DFT results

Compound & Symmetry & Functional & Remark & Maximum zone-center phonon frequency (no LO-TO splitting) [cm⁻¹] \\
\hline
BiSbSSe2 & P3m1 & DFT-LDA & without LO-TO splitting & 230 \\